r2SCAN meta-GGA run on BaCa2Mg in P4mm finished: average DOS within approximately ±0.2 eV of the Fermi level = 1.074 states/eV per atom, average Fermi velocity = 2.738 10⁵ m/s
SOGGA run on La6RhCo in R-3, Ru substituting for Rh, 1 in 4 finished: average DOS within approximately ±0.4 eV of the Fermi level = 1.136 states/eV per atom